Calculated properties

α-quartz SiO2 (P3221), Sn on Si's site next to interstitial O, charge +2, spin 1, about C1 symmetry, nucleus: O with 1 O at 1.22 Å and 1 Si at 1.92 Å, 1.22 Å from the atom with the most spin by r²SCAN on HSE06 geometries → ¹⁷O quadrupole coupling constant -10.2 MHz, Voronoi spin population of the atom 0.696 electrons
rutile (TiO2), Al incorporated on the Ti sublattice (Al_Ti), charge 0, spin 1/2, about C1 symmetry, nucleus: O with 1 Al at 1.95 Å and 2 Ti at 2.16 to 2.17 Å, with the most spin by r²SCAN on HSE06 geometries → ¹⁷O quadrupole coupling constant -12.5 MHz, Voronoi spin population of the atom 0.790 electrons